Computed values

formula & case & functional & remark & mean bond length of peroxide O bound to 2 cations (at the surface) [Å] & mean Bader charge of peroxide O bound to 2 cations (at the surface) [e] \\
\hline
free-standing ZrO$_{2}$ slab (parent phase: monoclinic P21/c, orientation: (001), cation layers: 6) & peroxide-type oxygen adsorption on both sides, 2 O per side per 27 Å² cell & r2SCAN+rVV10 & not checked against measurements & 2.15 & -0.69 \\